Computed values

- Sr8AuBi5 (space group I-4): r2SCAN+rVV10 V/N 36 Å3/atom
- ZrFe5Si3 (space group Pnma): r2SCAN meta-GGA V/N 13 Å3/atom